PET-OMat, anharmonic (SCPH), on a structure that the potential relaxed and DFT didn't gives FeMn2O3 (space group I-4m2, #119) (temperature: 300) a MLIP-based SCPH lowest static phonon frequency of the superlattice at 300 K of 38 cm-1, a SCPH static frequency of the lowest cell-doubling phonon at 300 K with an MLIP of 53 cm-1, a static frequency of the lowest-lying zone-centre optic mode, provided it is polar, at 300 K by SCPH with a machine-learning interatomic potential of 89 cm-1, an anharmonicity measure σ including zero-point motion at 300 K from SCPH with a machine-learned potential of 0.39, a F_vib(300 K, SCPH, MLIP) of 9.9 meV/atom and a dynamical stabilization temperature (SCPH, machine-learned potential) of 0.0 K.

PET-MAD, anharmonic (SCPH), on a structure that the potential relaxed and DFT didn't gives Zn8BeAs6 (space group Cmm2, #35) (temperature: 300) a MLIP-based SCPH lowest static phonon frequency of the superlattice at 300 K of 28 cm-1, a SCPH static frequency of the lowest cell-doubling phonon at 300 K with an MLIP of 28 cm-1, an anharmonicity measure σ including zero-point motion at 300 K from SCPH with a machine-learned potential of 0.31, a F_vib(300 K, SCPH, MLIP) of -31.1 meV/atom, a dynamical stabilization temperature (SCPH, machine-learned potential) of 0.0 K and a σ^A (300 K, SCPH, MLIP, no zero-point motion) of 0.31.